First-principles data

crystal  symmetry  system  theory  remark  result
monoclinic Sn2S3Se  Cm  -  HSE06@PBE  -  calculated lowest direct bandgap 1.989 eV
delta-SnAu  -  Cu substituting for Au (Cu_Au), doped with 25% copper  LDA  -  lattice parameter along the a axis 4.249 Å; lattice parameter c 5.346 Å; average distance from the dopant site to its 8 nearest neighbors 2.679 Å; relative change in volume per atom -5.138 %
tetragonal Hf3C2N  I4/mmm  Zr substituting for Hf (Zr_Hf) (next to 2 C and 4 N), site fraction 1/15  GGA-PBE  doubtful: it includes the strain energy of another functional's geometry  substitutional energy 0.08 eV
orthorhombic Sn2SiGeO8  Imm2  -  LDA  -  average volume per atom 10.2 Å³ per atom
rhombohedral SnCdF6  R-3  neutral Sn vacancy (V_Sn), 32-atom simulation cell, +1.2% equibiaxial strain parallel to (0001)  GGA-PBE  -  calculated largest energy gap near the Fermi level 1.940 eV; calculated gap between the highest occupied and lowest unoccupied levels 1.098 eV
L12 Co3Ti  Pm-3m  (111) surface plane, 4.1 Å thin film  GGA-PBEsol  doubtful  net spin moment 0.76 μB per atom
orthorhombic Ti3VSi4  Pmmm  Hf substituting for Ti (Hf_Ti) (site 3 of 3), site fraction 1/12  GGA-PBEsol  -  lattice parameter along the a axis 3.533 Å; b-axis lattice constant 4.200 Å; lattice parameter c 7.512 Å; average distance from the dopant site to its 12 nearest neighbors 2.788 Å; relative change in volume per atom 1.345 %
monoclinic Ag3KSe2  C2/m  (110) surface plane, 8.5 Å thin film  GGA-PBE  -  calculated lowest direct bandgap 2.055 eV